α-cristobalite SiO2(101) with 4.9 single silanols per nm², band of the Si-O stretch of OH bonded to Si (mixed with the bend of OH bonded to Si; the lower in wavenumber of 2 such; one mode per cell) at the reacting site after the step Hf-O-H* + SiH3(NiPr2) → Hf-O-SiH3* + HNiPr2 (earlier: HfCl4 binds at O-H and loses Cl as HCl, then H2O replaces the grafted group's Cl with OH, releasing HCl (three times)), 1.6 nm² cell; rev-vdW-DF2 (remark: such values missed their lab check in r2SCAN+rVV10; the product may have lower forms); harmonic frequency: 902 1/cm
Si(100)-(2×1), with one H on each dimer atom, band of the bend of SiH bonded to three Si (8 modes per cell) at the reacting site after the step Si-H* + Hf(MeCp)2Me(OMe) → Si-Hf(MeCp)2(OMe)* + CH4, 1.2 nm² cell; r2SCAN+rVV10 (remark: the product may have lower forms); harmonic freq. (intensity-weighted avg.): 626 1/cm; harmonic vibrational frequency upon H-to-D isotopic substitution: 462 1/cm